DFT results

Compound & Space group & Case & Functional & Remark & Isotropic hyperfine constant a_iso of ¹³⁹La [MHz] & Lanthanum-139 axial hyperfine parameter b (with A∥ = a + 2b) [MHz] \\
\hline
hexagonal La2O3 & P-3m1 & interstitial H next to interstitial H, charge -1, spin 1/2, about C2 symmetry, nucleus: La with 7 O at 2.35 to 2.74 Å, 4.8 Å from the atom with the most spin, mean of 2 alike & PBEsol on HSE06 geometries & this charge is never the stable one; the isotropic part lacks core polarization & 26.4 & 4.80 \\